A two-dimensional structure of copper(I) bromide was studied in DFT (PBE), where its conduction band minimum below the vacuum level equals 3.52 eV.